DFT (PBEsol) gives an atom of molybdenum in place of silicon at the coincidence boundary between Si-terminated (111) CoSi₂ and Ta-terminated (0001) TaN of the WC structure type (area per solute 0.86 nm², supercell with 7:12 surface cells, rotation angle 10.9°, in-plane strains in TaN of -2.2% and -2.2%) (remark: not checked against measurements; an idealized interface, with no sites tried inside the TaN; may depend strongly on the coverage; the solute relaxes over 1 Å off that site) an E_seg at the most stable segregation site, relative to a substitutional site in bulk CoSi₂ (negative if bound) of -0.55 eV.

DFT (PBEsol) predicts that copper substituting for cobalt at the coincidence interface between Si-terminated CoSi₂(111) and Si-terminated 3C-SiC(111) (area per solute 1.10 nm², supercell with 9:13 surface cells, rotation angle 13.9°, in-plane strains in SiC of 1.5% and 1.5%) (remark: not checked against measurements; an idealized interface, with no sites tried inside the SiC) has an E_seg at the most stable segregation site, relative to a substitutional site in bulk CoSi₂ (negative if bound) of -0.31 eV.